IrLa4S3 (space group I4/mmm, no. 139) by r2SCAN+rVV10 -> K_0 71 GPa
Pd2La (space group Cmcm, no. 63) by r²SCAN -> K_0 97 GPa
Sc4AuC2Bi (space group P-6m2) by r²SCAN -> K_0 103 GPa
Ni5Sr2Ge4 (space group C2/m, no. 12) by r²SCAN -> K_0 68 GPa